Compound & Method & Shortest distance across [Å] & Interface dipole [eV] \\
\hline
P63/mmc Sr(10-11) on Fm-3m CaO(100) & r2SCAN+rVV10 & 2.58 & 1.79 \\